Computed values

We ran ωB97M-V//ωB97X-D3(BJ) on gaseous PO2I (name: iododioxophosphorus) and found that its I 5p character of the added electron's orbital in the geometry-optimised anion is 29 %, its O 2p character of the added electron's orbital in the geometry-optimised anion is 27 %, its P 3s character of the added electron's orbital in the geometry-optimised anion is 21 %, its P 3p character of the added electron's orbital in the geometry-optimised anion is 15 %, its proportion of the added electron's orbital lying outside the occupied shells of the free atoms at the optimized anion geometry is 7 % and its RMS radius of the excess-electron orbital in the relaxed anion is 2.1 Å.
We ran ωB97M-V//ωB97X-D3(BJ) on gaseous CClI3 (name: chlorotriiodomethane) and found that its I 5p character of the added electron's orbital in the geometry-optimised anion is 55 %, its C 2p character of the added electron's orbital in the geometry-optimised anion is 20 %, its C 2s character of the added electron's orbital in the geometry-optimised anion is 16 %, its Cl 3p character of the added electron's orbital in the geometry-optimised anion is 5 % and its RMS radius of the excess-electron orbital in the relaxed anion is 2.4 Å.
When gaseous PtI4 (name: platinum tetraiodide) is calculated with ωB97M-V//ωB97X-D3(BJ), the I 5p character of the added electron's orbital in the geometry-optimised anion is 98 % and the RMS radius of the excess-electron orbital in the relaxed anion is 3.0 Å.
When gaseous PbI4 (name: lead tetraiodide) is calculated with ωB97M-V//ωB97X-D3(BJ), the I 5p character of the added electron's orbital in the geometry-optimised anion is 72 %, the Pb 6s character of the added electron's orbital in the geometry-optimised anion is 26 % and the RMS radius of the excess-electron orbital in the relaxed anion is 3.1 Å.
We ran ωB97M-V//ωB97X-D3(BJ) on gaseous GaBrI (name: bromoiodogallium) and found that its I 5p character of the added electron's orbital in the geometry-optimised anion is 34 %, its Ga 4s character of the added electron's orbital in the geometry-optimised anion is 32 %, its Br 4p character of the added electron's orbital in the geometry-optimised anion is 18 %, its Ga 4p character of the added electron's orbital in the geometry-optimised anion is 13 % and its RMS radius of the excess-electron orbital in the relaxed anion is 2.4 Å.
We ran ωB97M-V//ωB97X-D3(BJ) on gaseous SnCl2I2 (name: dichlorodiiodotin) and found that its I 5p character of the added electron's orbital in the geometry-optimised anion is 48 %, its Sn 5s character of the added electron's orbital in the geometry-optimised anion is 30 %, its Cl 3p character of the added electron's orbital in the geometry-optimised anion is 11 %, its Sn 5p character of the added electron's orbital in the geometry-optimised anion is 7 % and its RMS radius of the excess-electron orbital in the relaxed anion is 2.8 Å.
We ran ωB97M-V//ωB97X-D3(BJ) on gaseous RuI4 (name: ruthenium tetraiodide) (remark: a ground state's spin is unsure) and found that its I 5p character of the added electron's orbital in the geometry-optimised anion is 68 %, its Ru 4d character of the added electron's orbital in the geometry-optimised anion is 29 % and its RMS radius of the excess-electron orbital in the relaxed anion is 2.5 Å.
We ran ωB97M-V//ωB97X-D3(BJ) on gaseous SiHClI2 (name: chlorodiiodosilane) and found that its I 5p character of the added electron's orbital in the geometry-optimised anion is 44 %, its Si 3p character of the added electron's orbital in the geometry-optimised anion is 24 %, its Si 3s character of the added electron's orbital in the geometry-optimised anion is 22 %, its Cl 3p character of the added electron's orbital in the geometry-optimised anion is 4 % and its RMS radius of the excess-electron orbital in the relaxed anion is 2.6 Å.
We ran ωB97M-V//ωB97X-D3(BJ) on gaseous SiHFI2 (name: fluorodiiodosilane) and found that its I 5p character of the added electron's orbital in the geometry-optimised anion is 43 %, its Si 3p character of the added electron's orbital in the geometry-optimised anion is 26 %, its Si 3s character of the added electron's orbital in the geometry-optimised anion is 22 % and its RMS radius of the excess-electron orbital in the relaxed anion is 2.5 Å.
When gaseous GeFI2 (name: fluorodiiodogermyl radical) is calculated with ωB97M-V//ωB97X-D3(BJ), the I 5p character of the added electron's orbital in the geometry-optimised anion is 55 %, the Ge 4s character of the added electron's orbital in the geometry-optimised anion is 19 %, the Ge 4p character of the added electron's orbital in the geometry-optimised anion is 19 %, the F 2p character of the added electron's orbital in the geometry-optimised anion is 5 % and the RMS radius of the excess-electron orbital in the relaxed anion is 2.4 Å.
We ran ωB97M-V//ωB97X-D3(BJ) on gaseous PbI3 (name: lead triiodide) and found that its I 5p character of the added electron's orbital in the geometry-optimised anion is 70 %, its Pb 6s character of the added electron's orbital in the geometry-optimised anion is 15 %, its Pb 6p character of the added electron's orbital in the geometry-optimised anion is 14 % and its RMS radius of the excess-electron orbital in the relaxed anion is 2.8 Å.
We ran ωB97M-V//ωB97X-D3(BJ) on gaseous SiMeI3 (name: triiodo(methyl)silane) and found that its I 5p character of the added electron's orbital in the geometry-optimised anion is 49 %, its Si 3s character of the added electron's orbital in the geometry-optimised anion is 25 %, its Si 3p character of the added electron's orbital in the geometry-optimised anion is 19 % and its RMS radius of the excess-electron orbital in the relaxed anion is 2.7 Å.